{"formula": "Y₂AgAuO₄", "sg": "No. 187", "case": "p-type conduction", "xc": "HSE06 + spin-orbit coupling", "(S²σ/τ)_max at T = 300 K [×10¹⁰ W/(m K² s)]": 45, "(S²σ/τ)_max at T = 600 K [×10¹⁰ W/(m K² s)]": 59, "(S²σ/τ)_max at T = 900 K [×10¹⁰ W/(m K² s)]": 67}